Calculated properties

[HISS] an O vacancy with added 2 F near the interface of monoclinic HfO2(001) on amorphous SiO2, 0.8 Å into the monoclinic HfO2 from interface 2 (remark: one site in one model; a lower state of another sort isn't counted; not checked against measurements): binding energy (positive if bound) relative to 2 free F atoms (Fermi level at the VBM of monoclinic HfO2) = 4.05 eV, binding energy (positive if bound) relative to 2 free F atoms (Fermi level at mid-gap of monoclinic HfO2) = 10.56 eV
[HSE] N vacancy with 2 F atoms added near the interface between Si3N4 and the polar faces of GaN, 1.4 Å deep in GaN, interface 1, Ga-face (0001) GaN/Si3N4 (remark: one site in one model; a lower state of another sort isn't counted; the defect moves or rebonds away from this site; not checked against measurements): energy required to remove 2 F as free atoms, with the charge staying at -1 = 8.69 eV, Eb(2 F), free-atom reference, positive if bound, EF at EC(GaN) = 8.69 eV